crystal & symmetry & case & method & remark & result & experiment \\
\hline
As1 Gd4 Ge1 Se2 & P2/m, no. 10 & - & PET-OMat-S (machine-learned potential) & without LO-TO splitting & highest optical phonon frequency at Γ 180 1/cm & - \\
Ba2 Bi1 Lu1 O6 & R$\bar{3}$, no. 148 & - & DFT-PBEsol & - & ΔE$_f$ -2.48 eV per atom & - \\
VNO5 & P4/nmm & - & r2SCAN+D3(BJ) & - & ΔE$_f$ -1.02 eV per atom & - \\
Ag1 Al1 Ni1 Pd3 & P$\bar{6}$m2, no. 187 & - & DFT-PBEsol & - & ΔE$_f$ -0.24 eV per atom & - \\
LiFeSn2O6 & R3 & spins up-up-down & PBEsol+U & - & maximum spin magnetic moment on a single atom 4.353 Bohr magnetons; energy difference E − E(ferromagnetic start) -0.737 meV per Fe atom & - \\
As2 In7 N3 Sb2 & P1, no. 1 & at 1 GPa & hybrid DFT (HSE06) & - & calculated band gap 0.00 eV & - \\
Ta3Mn5Co3Zn & P3m1 & - & DFT (LDA) & - & DOS within ~0.4 eV of E$_F$ 1.192 states/eV per atom; maximum spin magnetic moment on a single atom 0.000 Bohr magnetons & - \\
O1 Sc2 Ti1 & P6$_3$/mmc, no. 194 & -1% biaxial strain in the (0001) plane & DFT (r2SCAN) & - & relative change in the (0001) interplanar spacing 0.398 % & - \\
Ag1 Ba1 In6 & P4/mmm, no. 123 & - & DFT (r2SCAN) & - & unit cell dimension a 5.001 Å; cell parameter along the c axis 8.904 Å; crystal density 6.965 g cm⁻³; ⟨d$_{NN}$⟩ 2.994 Å & - \\
Al5 As3 B3 P5 & R3m, no. 160 & - & hybrid DFT (HSE06) & - & calculated band gap 1.30 eV & - \\
Ag1 Cu3 & P4/nmm, no. 129 & - & WC & - & DOS within ~0.2 eV of E$_F$ 0.291 states/eV per atom & - \\
Bi1 In2 Ir1 O8 & Cmmm, no. 65 & - & SevenNet-l3i5 (machine-learned potential) & - & min. optical phonon freq. at Γ (imag. as negative) 85.13 1/cm & - \\
Cs1 F6 K1 S1 & P312, no. 149 & on the lattice of CsKSeF6 & DFT-PBEsol & - & strong-absorption onset (α = 10 μm⁻¹) 4.034 eV; reflectance at 589 nm 6.136 %; n(589 nm) 1.659; imaginary part of the refractive index at 589 nm 0.000; n(193 nm) 1.923; imaginary part of the refractive index at 193 nm 0.382 & - \\
Bi1 Cu1 In2 & R3m, no. 160 & -1.2% biaxial strain in the (0001) plane & DFT-PBEsol & - & DOS within ~0.2 eV of E$_F$ 0.430 states/eV per atom; mean Fermi velocity ⟨v$_F$⟩ 9.172 10⁵ m/s; mean in-plane stress σ$_∥$ (positive = tensile) -0.706 GPa & - \\
Sc5P4Se & Immm & on the lattice of Sc5As4Se & SCAN & - & DOS within ~0.2 eV of E$_F$ 0.202 states/eV per atom & - \\
Mg3GeO & Pm-3m & - & DFT-PBEsol & - & min. optical phonon freq. at Γ (imag. as negative) 155.6 1/cm & - \\
Co8 Ni1 Pd2 & C2/m, no. 12 & - & PET-OMat-S (machine-learned potential) & - & volume per atom 11.8 Å^3/atom & - \\
Co2 Cu7 & P$\bar{3}$1m, no. 162 & - & DFT (r2SCAN) & - & net spin moment 0.38 Bohr magnetons per atom & - \\
Sc2SeTe2 & R3m & - & PET-OMat-S (machine-learned potential) & doubtful: it includes the strain energy of another functional's geometry & ΔE$_f$ -1.32 eV per atom & - \\
C1 Mo1 W2 & Cmcm, no. 63 & - & WC & doubtful: it includes the strain energy of another functional's geometry & ΔE$_f$ 0.10 eV per atom & - \\
MgFe2B2 & I4/mmm & - & DFT-PBEsol & - & volume per atom 9.8 Å^3/atom & - \\
ordered Hf$_{0.25}$Zr$_{0.75}$O$_2$ & P1, no. 1 & -0.75% biaxial strain in the (001) plane & DFT (r2SCAN) & - & unit cell dimension a 5.022 Å; unit-cell parameter b 5.046 Å; cell parameter along the c axis 5.297 Å; crystal density 7.177 g cm⁻³; ⟨d$_{NN}$⟩ 2.059 Å; distance from oxygen to the closest atom in its first coordination shell 2.020 Å & - \\
C$_{14}$H$_{24}$N$_2$NiO$_{15}$P$_4$ & C2/c, no. 15 & at 1 GPa & rVV10 & - & unit cell dimension a 18.73 Å; unit-cell parameter b 17.48 Å; cell parameter along the c axis 7.086 Å; crystal density 1.974 g cm⁻³; ⟨d$_{NN}$⟩ 1.181 Å; distance from oxygen to the closest atom in its first coordination shell 1.000 Å & - \\
BaLi4P2 & Cmmm & - & rev-vdW-DF2 & - & volume per atom 20.7 Å^3/atom & - \\
Ga1 In1 O4 Zn1 & R3m, no. 160 & +1.5% biaxial strain in the (11-20) plane & DFT-PBEsol & doubtful & harmonic average of the effective mass of holes over crystal directions 0.993 m_e & - \\
Au1 F6 K1 Na1 Rb1 & F$\bar{4}$3m, no. 216 & - & LAK & - & volume per atom 15.9 Å^3/atom & - \\
pyrite-type NiF$_2$ & - & - & DFT (r2SCAN) & - & crystal density 5.328 g cm⁻³; ⟨d$_{NN}$⟩ 2.019 Å; unit cell dimension a 4.940 Å; average Ni-site bond length (6 nearest neighbors) 2.019 Å & NiF2 (P42/mnm): density 4.72 g/cm³ (pycnometry in benzene) \\
Cl1 H1 Rb2 & P4/mmm, no. 123 & - & PET-OMAD-S (machine-learned potential) & - & ΔE$_f$ -1.06 eV per atom & - \\
Os2Sb2TeS & P-1 & -3.6% uniaxial strain along [010], other dimensions held & DFT (r2SCAN) & - & electron effective mass m* 0.53 m_e & - \\
Cu2 Se2 Te1 Ti1 & Imm2, no. 44 & - & hybrid DFT (HSE06) & - & unit cell dimension a 4.101 Å; unit-cell parameter b 11.80 Å; cell parameter along the c axis 5.877 Å; crystal density 5.375 g cm⁻³; ⟨d$_{NN}$⟩ 2.429 Å; distance from copper to the closest atom in its first coordination shell 2.433 Å & - \\
Al1 Pt5 & Cmmm, no. 65 & - & DFT-PBEsol & without LO-TO splitting & highest optical phonon frequency at Γ 253 1/cm & - \\
S3 Zr1 & P2$_1$/m, no. 11 & +6.75% shear strain between [001] and [010] & GFN1-xTB (tight binding) & doubtful: it relaxed to a cell whose proportions differ from the given one's by over 8% & electron effective mass m* 0.89 m_e & - \\